DFT results

PbGeSTe [Cm]
functional: GGA-PBEsol
average nearest-neighbor distance at the 6-coordinate Pb site: 3.075 Å

HfPbGe₂O₈ [P2/m]
functional: r²SCAN
average nearest-neighbor distance at the 6-coordinate Pb site: 2.137 Å

SnPbSi₂O₈ [C2/m]
functional: r²SCAN
average nearest-neighbor distance at the 6-coordinate Pb site: 2.125 Å